HSE gives orthorhombic CoPt2S4 [Imma, orthorhombic] a calculated VBM–CBM gap of 0.0 eV.

r²SCAN predicts that rhombohedral U4PS3 [R-3m, rhombohedral] has a calculated VBM–CBM gap of 0.0 eV.

r²SCAN predicts that Cs2BiCu3F12 [R-3m] has a calculated VBM–CBM gap of 0.0 eV.

r²SCAN predicts that monoclinic YAc(BO3)2 [C2/c, monoclinic] has a calculated VBM–CBM gap of 5.4 eV.

HSE predicts that monoclinic MnAt2O6 [P2_1, monoclinic] has a calculated VBM–CBM gap of 2.6 eV.

HSE gives orthorhombic Ni2GaO2(BO3) [Pbam, orthorhombic] a calculated VBM–CBM gap of 4.7 eV.

HSE predicts that monoclinic C8H5BrO3 [P2_1/c, monoclinic] has a calculated VBM–CBM gap of 3.1 eV.

HSE gives monoclinic C4H7NO6 [P2_1/c, monoclinic] a calculated VBM–CBM gap of 5.1 eV.

HSE predicts that rhombohedral Ba7Ir(BO3)6 [R-3, rhombohedral] has a calculated VBM–CBM gap of 1.9 eV.

HSE predicts that C18H15ClO4 [P21] has a calculated VBM–CBM gap of 3.8 eV.

r²SCAN gives tetragonal In5Al [P4/mmm, tetragonal] a calculated VBM–CBM gap of 0.0 eV.

HSE predicts that rhombohedral Sc2NiRu3 [R-3m, rhombohedral] has a calculated VBM–CBM gap of 0.0 eV.

HSE gives rhombohedral NiTa8C4S8 [R-3m, rhombohedral] a calculated VBM–CBM gap of 0.0 eV.

HSE gives triclinic CoV5O12 [P1, triclinic] a calculated VBM–CBM gap of 0.9 eV.

HSE predicts that monoclinic cadmium sulfite (CdSO3) [P2_1/c, monoclinic] has a calculated VBM–CBM gap of 4.9 eV.

HSE gives tetragonal CsSbCl4F2 [P4_2/m, tetragonal] a calculated VBM–CBM gap of 3.7 eV.